transition-state theory on ωB97M-V//r2SCAN+rVV10 run on amorphous SiO2 surface with an OH density of 4.1 nm⁻², reaction [C5H13O2Si]* + Mo(CO)6 → [C5H13O2Si]Mo(CO)5* + CO at a full inhibitor layer of trimethoxy(propyl)silane (bound by Si(nPr)(OMe)3 + H* → SiC5H13O2* + CH4O; 2.8 per nm²), cell footprint 1.45 nm², gas pressure set to 10 Pa (remark: not checked against measurements; one patch of a glass that a learned potential made; the slab has a lower form; with estimated vibrations) finished: Arrhenius activation energy of the reaction from the adsorbed state (250 °C) = 1.42 eV, log10 of the rate constant of the reaction from the adsorbed state in s⁻¹ (250 °C) = -1.5, log10 of the reverse rate constant in s⁻¹ (250 °C) = 9.2, log10 of the reaction probability per collision (250 °C) = -14.4